Calculations on the [Cu(iPr-amd)]2-then-NH3 thermal ALD process for Cu on Cu(111) (doses: 10 Pa for 2 s then 100 Pa for 10 s, with 5 s purges, iPr-amd: N,N'-diisopropylacetamidinate) with a mean-field microkinetic model on RPBE//rev-vdW-DF2 (worse than guessing on published processes) (remark: this model missed its lab check; the precursor already loosens a ligand as it lands; the model has no sink for the precursor's carbon, so any that stays limits growth; no growth of Cu; that may be false, as this functional puts deposition too far uphill) yield a net Cu loading per cycle at T = 100 °C of 0.00 atoms/nm², a net Cu loading per cycle at T = 200 °C of 0.00 atoms/nm² and a net Cu loading per cycle at T = 300 °C of 0.00 atoms/nm².